DFT results

| Formula | Symmetry | Case | Method | Remark | Result |
|---|---|---|---|---|---|
| (110) body-centered cubic molybdenum surface | - | 13.4 Å film | DFT (r2SCAN) | - | electronic density of states near the Fermi level (within about 0.2 eV) 0.733 states/eV per atom |
| hcp Al | P63/mmc | - | DFT (LDA) | - | electronic density of states near the Fermi level (within about 0.2 eV) 0.396 states/eV per atom; average Fermi velocity 15.26 10⁵ m/s |
| (110) orthorhombic IrNi2Au surface | Pmmm | 6.5 Å film | DFT (LDA) | - | electronic density of states near the Fermi level (within about 0.2 eV) 1.750 states/eV per atom; spin polarization near the Fermi level -20.32 %; max. atomic spin moment m_s 0.577 μ_B |
| (110) fluorite-type nickel disilicide surface | - | 7.7 Å film | DFT (LDA) | - | electronic density of states near the Fermi level (within about 0.2 eV) 0.249 states/eV per atom |
| tetragonal lanthanum nickel borocarbide (LaNi2B2C) | I4/mmm | (100) surface plane, 3.8 Å film | DFT-PBE | - | electronic density of states near the Fermi level (within about 0.2 eV) 0.584 states/eV per atom |
| orthorhombic PdNiGe2 | Pmc21 | - | optB88-vdW | - | electronic density of states near the Fermi level (within about 0.2 eV) 0.314 states/eV per atom |
| (11-20) hexagonal LaHg2 surface | P6/mmm | 12.5 Å film | revPBE | - | electronic density of states near the Fermi level (within about 0.2 eV) 0.884 states/eV per atom |
| (100) monoclinic W2MoSi6 surface | C2/m | 7.8 Å film | DFT-PBEsol | - | electronic density of states near the Fermi level (within about 0.2 eV) 0.531 states/eV per atom |
| cupric oxide (CuO) | - | (101) surface slab, about 8 Å thick | DFT-PBEsol | - | electronic density of states near the Fermi level (within about 0.2 eV) 0.694 states/eV per atom |
| rhombohedral PtTe | R-3m | 2D sheet, 2 layers | r2SCAN+D3(BJ) | - | electronic density of states near the Fermi level (within about 0.2 eV) 0.455 states/eV per atom |
| TiIrSi2 | Pmn21 | (100) surface, 7.8 Å film | DFT-PBEsol | - | electronic density of states near the Fermi level (within about 0.2 eV) 0.570 states/eV per atom |
| zinc-blende SnGe | - | - | DFT-PBE | doubtful | electronic density of states near the Fermi level (within about 0.2 eV) 0.051 states/eV per atom |